First-principles data

| Formula | Space group | Case | Functional | Remark | Result |
|---|---|---|---|---|---|
| W2TaS2Se4 | No. 156 | - | DFT-r2SCAN | - | mean density of states in a window of roughly ±0.2 eV centred on EF 0.423 states/eV per atom |
| AlMnMo | No. 107 | - | DFT-HSE06 | - | mean density of states in a window of roughly ±0.2 eV centred on EF 0.328 states/eV per atom; average electron speed at the Fermi level 4.100 10⁵ m/s; Hill-averaged shear modulus GH 125.3 GPa; polycrystalline Young's modulus (Hill) 314.2 GPa; elastic modulus C11 391.2 GPa; elastic modulus C12 108.3 GPa |
| MnFe2Ni | I4/mmm | - | DFT (LDA) | doubtful | mean density of states in a window of roughly ±0.2 eV centred on EF 1.058 states/eV per atom; average electron speed at the Fermi level 2.503 10⁵ m/s; electron spin polarization in an energy window around EF -22.91 %; max. atomic spin moment ms 1.905 μ_B |
| Ga2B2NAs3 | Cm | - | DFT-r2SCAN | - | mean density of states in a window of roughly ±0.2 eV centred on EF 0.079 states/eV per atom |
| HfMo3CN3 | Amm2 | - | DFT-PBEsol | - | mean density of states in a window of roughly ±0.2 eV centred on EF 0.550 states/eV per atom |
| Ru5W | No. 189 | - | DFT-PBEsol | - | mean density of states in a window of roughly ±0.2 eV centred on EF 0.755 states/eV per atom; Hill-averaged shear modulus GH 204.2 GPa; polycrystalline Young's modulus (Hill) 511.1 GPa; elastic modulus C11 602.5 GPa; elastic modulus C12 215.0 GPa; elastic modulus C13 191.2 GPa |
| LaSi2Al2 | I4/mmm | - | DFT-HSE06 | - | mean density of states in a window of roughly ±0.2 eV centred on EF 0.438 states/eV per atom |
| Pd2CuV | No. 119 | - | DFT-HSE06 | - | mean density of states in a window of roughly ±0.2 eV centred on EF 0.311 states/eV per atom; electron spin polarization in an energy window around EF 12.04 %; max. atomic spin moment ms 2.133 μ_B |
| rock-salt InP | Fm-3m | -2.25% uniaxial strain along [111] | M06-SX | - | mean density of states in a window of roughly ±0.2 eV centred on EF 0.355 states/eV per atom; average electron speed at the Fermi level 8.920 10⁵ m/s; E(ε) − E(0) 2.732 meV per atom; σ (uniaxial, tension positive) -1.591 GPa |
| NiCoZrHf | No. 38 | - | DFT-PBEsol | - | mean density of states in a window of roughly ±0.2 eV centred on EF 0.790 states/eV per atom; average electron speed at the Fermi level 3.054 10⁵ m/s |
| IrMoTa2 | No. 123 | - | optB88-vdW | - | mean density of states in a window of roughly ±0.2 eV centred on EF 0.633 states/eV per atom; average electron speed at the Fermi level 4.666 10⁵ m/s |
| SbAlB2P4 | No. 6 | - | DFT-HSE06 | - | mean density of states in a window of roughly ±0.2 eV centred on EF 0.105 states/eV per atom |
| PtPdMg2Sr2Si4 | No. 21 | - | WC | - | mean density of states in a window of roughly ±0.2 eV centred on EF 0.332 states/eV per atom |
| NiPd2RuGe2 | No. 115 | +1% [001] uniaxial strain | HISS | - | mean density of states in a window of roughly ±0.2 eV centred on EF 0.429 states/eV per atom |
| NbMoSe3Te | P3m1 | -1% biaxial strain in the (0001) plane | HSE06+D3(BJ) | - | mean density of states in a window of roughly ±0.2 eV centred on EF 0.363 states/eV per atom; E(ε) − E(0) 3.129 meV per atom; average in-plane normal stress (+ tensile, − compressive) -2.272 GPa |
| Cu5Ag | No. 189 | - | PBEsol+D3(BJ) | - | mean density of states in a window of roughly ±0.2 eV centred on EF 0.306 states/eV per atom |